DFT results

[SevenNet-l3i5 (machine-learned potential)] P1 Te1 U1 (space group I4/mmm, no. 139): formation enthalpy = -0.8 eV per atom
[vdW-DF3-opt1] Cu9 Ni1 Pt2 (space group P3̄m1, no. 164), Pd_Pt defect, 1 out of 6 (remark: doubtful: it includes the strain energy of another functional's geometry): substitution energy E_sub = 0.1 eV
[DFT-r2SCAN] Ru2 Si2 Zr1 (space group I4/mmm, no. 139), Si_Zr[0] defect, 25-atom supercell: mean outward relaxation of the nearest neighbours around the defect = -0.005 Å, maximum change in position of a host atom = 0.217 Å
[PBEsol+DMFT] As1 Mn1 Se1 (001) (space group P2₁/c, no. 14), t_film = 8.0 Å: largest long-lived d-shell local moment in the paramagnetic state = 2.832 μB, max. d-shell μ_inst = 3.145 μB
[DFT-HSE06] N2 Sb1 U2 (space group P3̄m1, no. 164), Se_Sb defect, 1 out of 6: total magnetization of the cell = 19.45 μB, maximum atom-resolved spin moment = 1.412 μB
[DFT-r2SCAN] Cu5 Ni1 Se8 (space group F4̄3m, no. 216): ρ_calc = 6.337 g/cm³, mean nearest-neighbor separation = 2.356 Å, a-axis lattice constant = 10.19 Å, avg. distance from Cu to its 4 NNs = 2.451 Å
[DFT-r2SCAN] r-TiAl₂, W_Ti defect, 1 out of 8: N(E) within ~0.4 eV of EF = 0.459 states/eV per atom
[DFT (LDA)] TiTaNbIr (space group F-43m), (110) surface, 11.2 Å film: N(E) within ~0.2 eV of EF = 0.979 states/eV per atom
[DFT-HSE06] Ca1 Ga2 La1 Pd4 (112̄0) (space group P6̄m2, no. 187), t_film = 10.9 Å: work function φ = 3.5 eV
[DFT-r2SCAN] Ge4 Pb1 Si10 Sn1 (space group Amm2, no. 38): threshold energy for strong absorption (10 per micrometer) = 2.032 eV, reflectance at 589 nm = 43.88 %, index of refraction n for 589 nm light = 4.849, 589 nm extinction coefficient = 0.596, index of refraction n for 193 nm light = 0.936, 193 nm extinction coefficient = 2.586
[SCAN+rVV10] Sb3 Te2 (112̄0) (space group R3̄m, no. 166), t_film = 10.5 Å: N(E) within ~0.2 eV of EF = 0.433 states/eV per atom
[MS-B86bl] rock-salt ScS (space group Fm-3m), Pd substituting for Sc, 1 in 16 (remark: doubtful: it includes the strain energy of another functional's geometry): substitution energy E_sub = 1.8 eV
[GAM] VO₂ (vanadium dioxide) (space group C2/m, no. 12): formation enthalpy = -1.9 eV per atom [experiment: VO2 (P21/c): formation enthalpy -738 kJ/mol (298 K)]
[DFT-PBEsol] Al3 Hf2 Ir1 (space group P6₃/mmc, no. 194), V_Al[0] defect, 36-atom supercell: N(E) within ~0.4 eV of EF = 0.818 states/eV per atom
[DFT-r2SCAN] CaMnGe2O7 (space group C2), neutral Ar interstitial, 33-atom cell: total magnetization of the cell = 9 μB, maximum atom-resolved spin moment = 2.642 μB
[MACE-MPA-0 (machine-learned potential)] C3 Hf3 N2 Nb2 (space group I4/mmm, no. 139) (remark: without LO-TO splitting): highest optical phonon frequency at Γ = 572 cm-1
[DFT-PBEsol] Sc2Ge2O7 (space group P21/c): hole conductivity effective mass (directional harmonic mean) = 1.439 mₑ
[r²SCAN+D3(BJ)-ATM] AgZn2AlO4 (space group I-42m), F substituting for O, 1 in 20: substitution energy E_sub = -0.1 eV
[DFT-r2SCAN] SrCa8Mg4 (space group C2/m), Ta substituting for Ca (14-fold site), 1 in 16: N(E) within ~0.4 eV of EF = 1.037 states/eV per atom
[DFT-HSE06] L12 CrPt₃, Bi_Pt defect, 1 out of 24: N(E) within ~0.4 eV of EF = 0.586 states/eV per atom, spin polarisation of the electronic states near the Fermi level = 21.92 %, maximum atom-resolved spin moment = 3.465 μB
[DFT-r2SCAN] Ca1 Cu1 La1 Pd1 (space group Pm, no. 6): bulk modulus K = 53 GPa
[DFT-HSE06] Mg4Sn3GeN8 (space group P1): avg. distance from Sn to its 4 NNs = 2.055 Å
[DFT-r2SCAN] K2 S3 Ti1 (space group C2/c, no. 15), Hf_Ti defect, 1 out of 4: a-axis lattice constant = 11.80 Å, unit-cell parameter b = 8.345 Å, c-axis lattice parameter = 6.611 Å, average distance from the impurity site to the 5 nearest atoms = 2.462 Å, lattice volume change on a per-atom basis = 1.966 %
[DFT-PBEsol] O6 Sr1 Ta3 (space group R3m, no. 160), V_Ta[0] defect, 50-atom cell, chemical potentials of the pure elements: E_f = -0.1 eV